Calculated properties

Within CAM-B3LYP, MgCdZn2SeS3 (Cm) is found to have a calculated band gap of 5.55 eV. Within HSE06 hybrid DFT, AgPdMg₂ (Fm3̄m, No. 225) is found to have a calculated band gap of 0.00 eV. AlGaPAs (R3m, No. 160) (-1% axial strain in the [0001] direction) was studied in r2SCAN meta-GGA, where its calculated band gap equals 1.63 eV. Within HISS, Sn4PbGeSi2 (I-4) (remark: doubtful) is found to have a calculated band gap of 0.40 eV. Ag₈SF₆ (R3̄, No. 148) (ε_biax = +1% in the (101̄0) plane) was studied in r2SCAN+rVV10, where its calculated band gap equals 0.29 eV. Within DD-RSH-CAM, NbTaAu₂Ag₄Se₃S₅ (Pm, No. 6) is found to have a calculated band gap of 2.73 eV. In₂ScLaO₆ (R3̄, No. 148) was studied in optPBE-vdW, where its calculated band gap equals 2.70 eV. Within r2SCAN0, CdCaBaTe₃ (Cmcm, No. 63) is found to have a calculated band gap of 3.14 eV.